First-principles data

When interstitial N in In4AsP3 [P-43m] (an ordered alloy) is calculated with r2SCAN+rVV10 (remark: the spin is unsure; a lower state may be missing), the unpaired electron count at charge 0 is 1 and the N site-projected magnetic moment inside the PAW augmentation sphere, defect charge 0 is 0.10 Bohr magnetons.
We ran r2SCAN+rVV10 on interstitial Zn (Zn_{i}) in 2H-moly disulfide (remark: the spin is unsure; a lower state may be missing) and found that its unpaired electron count at charge +2 is 0.0, its unpaired electron count at charge +1 is 1, its unpaired electron count at charge 0 is 0.0 and its Zn site-projected magnetic moment inside the PAW augmentation sphere, defect charge +1 is 0.13 Bohr magnetons.
When Pd substituting for C (Pd_{C}) in 3C-carborundum is calculated with r²SCAN, the unpaired electron count at charge +2 is 0.0, the unpaired electron count at charge +1 is 1, the unpaired electron count at charge 0 is 0.0 and the Pd site-projected magnetic moment inside the PAW augmentation sphere, defect charge +1 is 0.04 Bohr magnetons.
When Na on Y's site in YAG (Y3Al5O12) [Ia-3d] is calculated with r²SCAN, the unpaired electron count at charge -1 is 1 and the unpaired electron count at charge -2 is 0.0.
We ran r²SCAN on interstitial Ru (Ru_{i}) in zinc-blende gallium monoarsenide (remark: the spin is unsure; a lower state may be missing) and found that its unpaired electron count at charge +2 is 0.0, its unpaired electron count at charge +1 is 1, its unpaired electron count at charge 0 is 2, its Ru site-projected magnetic moment inside the PAW augmentation sphere, defect charge +1 is 0.82 Bohr magnetons and its Ru site-projected magnetic moment inside the PAW augmentation sphere, defect charge 0 is 1.50 Bohr magnetons.
When B substituting for O (B_{O}) in rock-salt magnesium monoxide is calculated with r²SCAN (remark: the spin is unsure), the unpaired electron count at charge +5 is 0.0, the unpaired electron count at charge +4 is 1, the unpaired electron count at charge +3 is 0.0, the unpaired electron count at charge 0 is 3, the unpaired electron count at charge -1 is 2 and the unpaired electron count at charge -2 is 1.
We ran r²SCAN on Ga substituting for Ti (Ga_{Ti}) in cubic strontium titanium trioxide and found that its unpaired electron count at charge +1 is 0.0, its unpaired electron count at charge 0 is 1 and its unpaired electron count at charge -1 is 0.0.
When interstitial Ni (Ni_{i}) in rutile titanium(IV) oxide [P42/mnm, tetragonal] is calculated with r²SCAN (remark: a lower state may be missing), the unpaired electron count at charge +4 is 0.0, the unpaired electron count at charge +3 is 1, the unpaired electron count at charge +2 is 2, the unpaired electron count at charge 0 is 0.0, the Ni site-projected magnetic moment inside the PAW augmentation sphere, defect charge +3 is 0.81 Bohr magnetons and the Ni site-projected magnetic moment inside the PAW augmentation sphere, defect charge +2 is 1.54 Bohr magnetons.
We ran r²SCAN on Sb substituting for Al (Sb_{Al}) in ordered Sc0.125Al0.875N [Cm, monoclinic] (an ordered alloy, on the 2a site with 4 N neighbours at a mean 1.91 Å) and found that its unpaired electron count at charge +2 is 0.0, its unpaired electron count at charge +1 is 1, its unpaired electron count at charge 0 is 0.0, its unpaired electron count at charge -1 is 1, its unpaired electron count at charge -2 is 0.0 and its Sb site-projected magnetic moment inside the PAW augmentation sphere, defect charge +1 is 0.15 Bohr magnetons.
We ran r²SCAN on Ti substituting for Al (Ti_{Al}) in 2H-aluminium nitride (remark: the spin is unsure) and found that its unpaired electron count at charge +1 is 0.0, its unpaired electron count at charge 0 is 1, its unpaired electron count at charge -1 is 2, its Ti site-projected magnetic moment inside the PAW augmentation sphere, defect charge 0 is 0.84 Bohr magnetons and its Ti site-projected magnetic moment inside the PAW augmentation sphere, defect charge -1 is 1.48 Bohr magnetons.
When Nb substituting for Si (Nb_{Si}) in β-trisilicon tetranitride [P63/m, hexagonal] is calculated with r²SCAN (remark: the spin is unsure), the unpaired electron count at charge +1 is 0.0, the unpaired electron count at charge 0 is 1, the unpaired electron count at charge -1 is 2, the unpaired electron count at charge -2 is 1, the unpaired electron count at charge -3 is 0.0 and the unpaired electron count at charge -4 is 1.
When C substituting for O (C_{O}) in monoclinic hafnium(IV) oxide [P21/c, monoclinic] (on the 4e site with 3 Hf + 1 O neighbours at a mean 2.19 Å) is calculated with r²SCAN (remark: the spin is unsure), the unpaired electron count at charge +4 is 0.0, the unpaired electron count at charge +3 is 1, the unpaired electron count at charge +2 is 0.0, the unpaired electron count at charge +1 is 1, the unpaired electron count at charge 0 is 2 and the unpaired electron count at charge -1 is 1.
We ran r²SCAN on Y substituting for Ce (Y_{Ce}) in fluorite ceric oxide and found that its unpaired electron count at charge +2 is 1, its unpaired electron count at charge +1 is 0.0, its unpaired electron count at charge -1 is 0.0 and its Y site-projected magnetic moment inside the PAW augmentation sphere, defect charge +2 is -0.01 Bohr magnetons.
When Na substituting for Si (Na_{Si}) in zinc-blende Ge0.5Si0.5 is calculated with r²SCAN, the unpaired electron count at charge 0 is 1, the unpaired electron count at charge -2 is 1, the Na site-projected magnetic moment inside the PAW augmentation sphere, defect charge 0 is 0.01 Bohr magnetons and the Na site-projected magnetic moment inside the PAW augmentation sphere, defect charge -2 is 0.01 Bohr magnetons.
We ran r²SCAN on Ru substituting for Ba (Ru_{Ba}) in tetragonal barium metatitanate (remark: the perfect host is probably unstable at 0 K; the spin is unsure) and found that its unpaired electron count at charge +6 is 0.0, its unpaired electron count at charge +4 is 0.0, its unpaired electron count at charge +2 is 4, its unpaired electron count at charge +1 is 1, its unpaired electron count at charge 0 is 0.0 and its unpaired electron count at charge -1 is 1.
We ran r²SCAN on Si substituting for Al (Si_{Al}) in B3 aluminum monophosphide and found that its unpaired electron count at charge +1 is 0.0 and its unpaired electron count at charge 0 is 1.